When Cs3CuPdS4 (Cmc2_1, no. 36) is calculated with r2SCANh, the mean atomic volume is 31.1 A^3/atom. When TaI2ClF6 (Cc, no. 9) is calculated with rev-vdW-DF2, the mean atomic volume is 23.9 A^3/atom. When Ba(SeH)2 (C2/c, no. 15) is calculated with r2SCAN+rVV10, the mean atomic volume is 24.4 A^3/atom. When LaPtP (P6_3/mmc, no. 194) is calculated with optB86b-vdW, the mean atomic volume is 21.0 A^3/atom.